DFT results

Q: What does ωB97M-V//ωB97X-D3(BJ) give for gaseous ZnEt(iPr) (name: ethyl(isopropyl)zinc)?
A: The IP_vert is 8.40 eV.

Task: estimate the PBE0-D3(BJ) on r²SCAN+rVV10 geometries result for the reaction Si-CH3 + H2O → Si-OH + CH4 of one molecule with one Si-CH3 bond in amorphous Si40C44H60 (SiC:H, [H] = 42 at.%) (at a representative 1.89 Å Si–C bond, with the attacked Si coordinated by 4 C, and the leaving C by 3 H and 1 Si at 104°, 109° and 122° to that bond) (remark: barely checked against measurements; the glass is a bond-switching model; probably about 0.2 eV too low, to judge by coupled cluster on molecules).
Answer: barrier height ΔE‡ relative to the infinitely separated molecule and glass 2.11 eV and ΔE‡ relative to the molecule's lowest minimum beside the bond 2.48 eV

Task: estimate the r²SCAN+rVV10//rev-vdW-DF2 result for RuO2 (P42/mnm) (remark: not checked against measurements; open d shells are described poorly without a U).
Answer: Gibbs free energy of formation at 200 °C from solid Ru and O2 gas at 1 bar (harmonic approximation) -0.925 eV per atom, Gibbs free energy of formation at 300 °C from solid Ru and O2 gas at 1 bar (harmonic approximation) -0.861 eV per atom and Gibbs free energy of formation at 400 °C from solid Ru and O2 gas at 1 bar (harmonic approximation) -0.799 eV per atom

Task: estimate the PBE0-D3(BJ)//ωB97X-D3(BJ) result for the gas-phase dissociative electron attachment e⁻ + GeOI → GeO + I⁻ (remark: not checked against measurements).
Answer: thermochemical onset at 0 K -2.39 eV

Q: What does r²SCAN+rVV10 give for bis(ethylcyclopentadienyl)ruthenium adsorbed on TiN(111), with a full layer of O in the places of the next N, and H on one O in three (0.93 nm² cell) (remark: not checked against measurements; crowded by its periodic images)?
A: The molecular adsorption energy, E(surface + molecule) − E(surface) − E(molecule) is -1.30 eV.

Q: What does LAK + Landauer transport give for interstitial N at the Σ5(210)[001] STGB in CsCl-type NiAl (areal solute density 2.73 atoms/nm²) (remark: the same calculation in r2SCAN missed its lab check on pure metals' clean boundaries; may not be converged)?
A: The ΔγGB (specific resistance change from the clean GB) is 0.244 fΩ m², the RA product is 1.10 fΩ m², the average reflection probability R is 52.6 % and the Landauer conductance per unit area is 0.4800 ×10¹⁵ S/m².

Task: estimate the DFT (LDA) result for a 5-layer stack of WSe2 in AbA BaB AcA CaC AcA stacking (stacking sequence read from the bottom up, capital letters denote anions) (remark: not checked against measurements).
Answer: mean electrostatic potential at the atomic positions in layer 2 referenced to that in layer 1 (bottom layer counted first) 12.1 mV, mean electrostatic potential at the atomic positions in layer 3 referenced to that in layer 2 (bottom layer counted first) -63.0 mV, mean electrostatic potential at the atomic positions in layer 4 referenced to that in layer 3 (bottom layer counted first) -1.1 mV and mean electrostatic potential at the atomic positions in layer 5 referenced to that in layer 4 (bottom layer counted first) -13.2 mV

Task: estimate the ωB97M-V//ωB97X-D3(BJ) result for gaseous SnMe3(OSiMe3) (name: trimethyl(trimethylsiloxo)tin) (remark: the ion is at best metastable).
Answer: residual weight of the relaxed anion's extra-electron orbital after projecting out the occupied free-atom shells 5 % and r.m.s. radius of the attached electron's orbital in the geometry-optimised anion 2.2 Å

Q: What does DFT-r2SCAN give for an O atom (bonded to 2 In and 1 Zn; to 2 In and 2 Zn without the defect; 3.72 Å from the defect) at an O vacancy holding two H (charge 0; as two H on metals; the missing O was bonded to 2 In and 2 Zn; nearest metals Zn at 2.1 Å, In at 2.2 Å, Zn at 2.6 Å, In at 3.2 Å and Ga at 3.4 Å) in amorphous InGaZnO4 of low density (5.24 g/cm³) (remark: such values missed their lab check; a learned potential made the glass; includes a lasting rearrangement of the glass)?
A: The C_Q(¹⁷O) is 5.12 MHz and the EFG asymmetry parameter η is 0.56.

Task: estimate the DFT-HSE06 result for a substitutional H on an O site in amorphous gallium zinc oxide (Ga/Zn = 1/1) (4-site average, 2 Ga + 2 Zn coordination, EF = EC, ½O2 and ½H2 references) (remark: a learned potential made the glass; not checked against measurements).
Answer: E_form, charge state +1 3.77 eV

Q: What does HSE06-D3(BJ)//r²SCAN+rVV10 give for the reaction SiH2Cl2(g) → SiH2Cl* + Cl* (dissociative adsorption) at two bonded surface atoms (bare Si and bare Si) on otherwise H-covered Si(110) (1.25 nm² cell) (remark: not checked against measurements)?
A: The reactant adsorption energy (negative if bound) is -0.52 eV and the reaction energy from separated reactants to product is -2.46 eV.

Q: What does r²SCAN+rVV10//PBE0-D3(BJ) give for the gas-phase reaction Si(CH3)3(N(CH3)2) → Si(CH3)3(NCH3) + CH3?
A: The reaction enthalpy at 298 K is 315.6 kJ mol⁻¹.